Calculated properties

Task: estimate the PBEsol on r2SCAN+rVV10 geometries result for a free-standing (110) slab of tetragonal (P42/nmc) ZrO2 with 6 cation layers (3.6 x 3.6 x 5.2 Å reference cell for hkl, uncovered surfaces) (remark: not checked against measurements).
Answer: total energy of the corresponding bulk phase relative to the bulk m-phase (P21/c) 78.7 meV per cation

Q: What does r2SCAN+rVV10 give for a vacuum-separated HfO2 (001) slab containing 2 cation planes and constructed from the non-centrosymmetric orthorhombic structure (space group Pca2_1) (polar axis along c, uptake of 2 H2O per face per 26 Å² cell, face polarity as cut) (remark: not checked against measurements)?
A: The total energy of the corresponding bulk phase relative to the bulk m-phase (P21/c) is 44.8 meV per cation.

Q: What does r2SCAN on r2SCAN+rVV10 geometries give for a free-standing (101) film of 3 cation layers cut from tetragonal (P42/nmc) Hf0.5Zr0.5O2 (indexed on a 3.6 × 3.6 × 5.2 Å cell, Hf and Zr in alternate planes, bare) (remark: not checked against measurements)?
A: The total energy of the corresponding bulk phase relative to the bulk m-phase (P21/c) is 114.1 meV per cation.